{"formula": "S on N's site with added H near the interface of Si3N4 on the polar faces of GaN", "case": "3.9 Å inside GaN from interface 1, Si₃N₄/GaN on the (0001) Ga face", "xc": "r2SCAN", "remark": "one site in one model; not checked against measurements", "E_bind(H) referenced to H interstitial 4.9 Å deep in GaN, EF at valence-band maximum of GaN, positive for binding [eV]": -0.72, "H binding energy, interstitial reference 4.9 Å into the GaN (positive = bound), EF at the GaN midgap [eV]": -0.72, "binding energy (bound if positive) versus interstitial H at a depth of 4.9 Å in GaN, Fermi energy at the CBM of GaN [eV]": -0.04}